We ran r2SCAN+rVV10 on the reaction MoCl5 → MoCl4* + Cl* at a full inhibitor layer of bis(dimethylamino)dimethylsilane (bound by SiMe2(NMe2)2 + H* → SiC4H12N* + C2H7N; 1.8 per nm²), less one molecule per cell, on amorphous Al2O3 surface with an OH density of 7.2 nm⁻² (1.11 nm² cell) (remark: one patch of a glass that a learned potential made; the slab has a lower form) and found that its q_B(reacting Al, TS) from Bader charge analysis is 2.58 e, its q_B(reacting O, TS) from Bader charge analysis is -1.34 e, its q_B(reacting Mo, TS) from Bader charge analysis is 2.17 e and its q_B(reacting Cl, TS) from Bader charge analysis is -0.67 e.